DFT results

According to r²SCAN, a (101̄)-oriented surface of ordered Ta₀.₈Nb₀.₂Re in Pm, monoclinic has a surface energy γ of 3.19 J/m^2.